Crystal & Space group & Method & Remark & Lowest optical phonon at the zone centre (negative if imaginary) [cm⁻¹] \\
\hline
cubic KTaF₆ (potassium hexafluorotantalate) & Fm3̄m, #225 & DFT (PBEsol) & doubtful: two programs disagree under PBEsol & 22.02 \\